DFT results

Task: estimate the DFT-PBEsol result for GaZn$_2$La$_3$ (space group P4/mmm) (+1.5% biaxial strain in the (100) plane) (remark: without LO-TO splitting).
Answer: maximum zone-center phonon frequency (no LO-TO splitting) 122 cm⁻¹

Q: What does SevenNet-0 (machine-learned potential) give for MgLaScCd (space group F-43m) (+1% uniaxial strain along [100]) (remark: without LO-TO splitting)?
A: The maximum zone-center phonon frequency (no LO-TO splitting) is 154 cm⁻¹.

Q: What does SG4 give for Ba2Al4Si3Ge (space group P-4m2) (remark: without LO-TO splitting)?
A: The maximum zone-center phonon frequency (no LO-TO splitting) is 347 cm⁻¹.

Q: What does hybrid DFT (HSE06) give for PbSWO6 (space group P3) (on the lattice of BaSWO6) (remark: without LO-TO splitting)?
A: The maximum zone-center phonon frequency (no LO-TO splitting) is 1023 cm⁻¹.